r2SCAN gives Mn-for-Al substitution at the Σ7 [1̄11] (321) symmetrical tilt GB of NiAl (CsCl prototype) (areal solute density 1.09 atoms/nm²) (remark: not checked against measurements) a segregation energy relative to the equivalent site in bulk NiAl (negative if bound), most stable site of -0.22 eV.